## OH-terminated α-cristobalite SiO₂(101) bearing 4.9 single Si–OH groups per square nanometer, adsorbed product of the step O-H* + Si(nPr)Cl3 → O-Si(nPr)Cl2* + HCl, 0.61 nm⁻² coverage
r2SCAN on r2SCAN+rVV10 geometries results
remark: the product may have lower forms
vacuum-level shift upon adsorption (vs. the adsorbate-free surface): -0.14 eV